{"formula": "IrAsSe", "sg": "P213", "xc": "r2SCAN", "field gradient Vzz (Ir) [×10²¹ V/m²]": -6.98, "field gradient's asymmetry (Ir)": 0.00, "quadrupole coupling size (Ir) [MHz]": 138, "highest NQR line (Ir) [MHz]": 68.9}